When Ta3VMo4 [P4/mmm] is calculated with r²SCAN, the states at the Fermi level per eV per atom of its element (Ta 5d) is 0.37, the states at the Fermi level per eV per atom of its element (V 3d) is 0.72 and the states at the Fermi level per eV per atom of its element (Mo 4d) is 0.60.
We ran r²SCAN on MgPt2In2 [Pmmn] and found that its states at the Fermi level per eV per atom of its element (Pt 5d) is 0.30, its states at the Fermi level per eV per atom of its element (In 5s) is 0.080 and its states at the Fermi level per eV per atom of its element (In 5p) is 0.44.
We ran r²SCAN on Zr4ZnC3 [P63/mmc] and found that its states at the Fermi level per eV per atom of its element (Zr 4d) is 0.42, its states at the Fermi level per eV per atom of its element (Zn 3d) is 0.012 and its states at the Fermi level per eV per atom of its element (C 2p) is 0.086.
When kappa-phase Hf9Mo4Ni is calculated with r²SCAN, the states at the Fermi level per eV per atom of its element (Hf 5d) is 0.71, the states at the Fermi level per eV per atom of its element (Mo 4d) is 0.77 and the states at the Fermi level per eV per atom of its element (Ni 3d) is 0.30.
When Ba2ZnGa3 [Fmmm] is calculated with r²SCAN, the states at the Fermi level per eV per atom of its element (Ba 5d) is 0.63, the states at the Fermi level per eV per atom of its element (Zn 3d) is 0.011, the states at the Fermi level per eV per atom of its element (Ga 4s) is 0.020 and the states at the Fermi level per eV per atom of its element (Ga 4p) is 0.69.
We ran r²SCAN on Fe5ZnAl2 [I4/mmm] and found that its states at the Fermi level per eV per atom of its element (Fe 3d) is 1.02, its states at the Fermi level per eV per atom of its element (Zn 3d) is 0.014 and its states at the Fermi level per eV per atom of its element (Al 3p) is 0.27.
We ran r2SCAN+rVV10 on Ta2PtSe2S4 [C2/m] and found that its states at the Fermi level per eV per atom of its element (Pt 5d) is 0.11, its states at the Fermi level per eV per atom of its element (Ta 5d) is 0.28, its states at the Fermi level per eV per atom of its element (Se 4p) is 0.092 and its states at the Fermi level per eV per atom of its element (S 3p) is 0.043.
When La2Fe2B2C [C2/m] is calculated with r²SCAN, the states at the Fermi level per eV per atom of its element (La 5d) is 0.56, the states at the Fermi level per eV per atom of its element (La 4f) is 0.075, the states at the Fermi level per eV per atom of its element (Fe 3d) is 0.80, the states at the Fermi level per eV per atom of its element (B 2p) is 0.19 and the states at the Fermi level per eV per atom of its element (C 2p) is 0.13.
We ran r²SCAN on Y2PtAg [Fm-3m] and found that its states at the Fermi level per eV per atom of its element (Y 4d) is 0.70, its states at the Fermi level per eV per atom of its element (Pt 5d) is 0.23 and its states at the Fermi level per eV per atom of its element (Ag 4d) is 0.067.
When Rh5Sn [Cmmm] is calculated with r²SCAN, the states at the Fermi level per eV per atom of its element (Rh 4d) is 1.27, the states at the Fermi level per eV per atom of its element (Sn 5s) is 0.044 and the states at the Fermi level per eV per atom of its element (Sn 5p) is 0.13.
We ran r²SCAN on Rh6AuGa5 [Cmmm] and found that its states at the Fermi level per eV per atom of its element (Rh 4d) is 0.31, its states at the Fermi level per eV per atom of its element (Au 5d) is 0.14, its states at the Fermi level per eV per atom of its element (Ga 4s) is 0.011 and its states at the Fermi level per eV per atom of its element (Ga 4p) is 0.086.
We ran r²SCAN on MnIrGa [P-62m] and found that its states at the Fermi level per eV per atom of its element (Mn 3d) is 0.35, its states at the Fermi level per eV per atom of its element (Ir 5d) is 0.33, its states at the Fermi level per eV per atom of its element (Ga 4s) is 0.039 and its states at the Fermi level per eV per atom of its element (Ga 4p) is 0.29.
We ran r²SCAN on TaPdAu2 [P2_1/m] and found that its states at the Fermi level per eV per atom of its element (Ta 5d) is 1.02, its states at the Fermi level per eV per atom of its element (Pd 4d) is 0.22 and its states at the Fermi level per eV per atom of its element (Au 5d) is 0.11.
When Ti12CuAl3 [P4/mmm] is calculated with r²SCAN, the states at the Fermi level per eV per atom of its element (Ti 3d) is 1.00, the states at the Fermi level per eV per atom of its element (Cu 3d) is 0.13 and the states at the Fermi level per eV per atom of its element (Al 3p) is 0.12.
We ran r²SCAN on ordered MnCoNiIn0.5Ga0.5 [P-4m2] and found that its states at the Fermi level per eV per atom of its element (Ga 4p) is 0.20.
When CePd2Ge [Pnma] is calculated with r²SCAN, the states at the Fermi level per eV per atom of its element (Ce 5d) is 0.51, the states at the Fermi level per eV per atom of its element (Ce 4f) is 0.99, the states at the Fermi level per eV per atom of its element (Pd 4d) is 0.19, the states at the Fermi level per eV per atom of its element (Ge 4s) is 0.019 and the states at the Fermi level per eV per atom of its element (Ge 4p) is 0.44.
We ran r²SCAN on Y2TiPt3Al4 [P-4m2] and found that its states at the Fermi level per eV per atom of its element (Y 4d) is 0.73, its states at the Fermi level per eV per atom of its element (Ti 3d) is 1.66, its states at the Fermi level per eV per atom of its element (Pt 5d) is 0.30 and its states at the Fermi level per eV per atom of its element (Al 3p) is 0.51.
We ran r²SCAN on Zr4ZnAlN2 [P-6m2] and found that its states at the Fermi level per eV per atom of its element (Zr 4d) is 0.55, its states at the Fermi level per eV per atom of its element (Zn 3d) is 0.016, its states at the Fermi level per eV per atom of its element (Al 3p) is 0.092 and its states at the Fermi level per eV per atom of its element (N 2p) is 0.038.
When LaNiSi3 [Cmmm] is calculated with r²SCAN, the states at the Fermi level per eV per atom of its element (La 5d) is 0.43, the states at the Fermi level per eV per atom of its element (La 4f) is 0.056, the states at the Fermi level per eV per atom of its element (Ni 3d) is 0.29 and the states at the Fermi level per eV per atom of its element (Si 3p) is 0.16.
We ran r²SCAN on Rh2MnSi [P4/mmm] and found that its states at the Fermi level per eV per atom of its element (Rh 4d) is 0.37, its states at the Fermi level per eV per atom of its element (Mn 3d) is 0.15 and its states at the Fermi level per eV per atom of its element (Si 3p) is 0.18.
We ran r²SCAN on Rh7Te [Fm-3m] and found that its states at the Fermi level per eV per atom of its element (Rh 4d) is 1.00, its states at the Fermi level per eV per atom of its element (Te 5s) is 0.049 and its states at the Fermi level per eV per atom of its element (Te 5p) is 0.081.
When ZnPtSbO6 [P-31c] is calculated with r²SCAN, the states at the Fermi level per eV per atom of its element (Zn 3d) is 0.037, the states at the Fermi level per eV per atom of its element (Pt 5d) is 0.85, the states at the Fermi level per eV per atom of its element (Sb 5s) is 0.010, the states at the Fermi level per eV per atom of its element (Sb 5p) is 0.024 and the states at the Fermi level per eV per atom of its element (O 2p) is 0.35.
We ran r2SCAN+rVV10 on Tl3PaU2Te6 [C2/m] and found that its states at the Fermi level per eV per atom of its element (Te 5s) is 0.002 and its states at the Fermi level per eV per atom of its element (Te 5p) is 0.040.
We ran r²SCAN on SmGa6 [P4/nbm] and found that its states at the Fermi level per eV per atom of its element (Sm 5d) is 0.23, its states at the Fermi level per eV per atom of its element (Ga 4s) is 0.025 and its states at the Fermi level per eV per atom of its element (Ga 4p) is 0.070.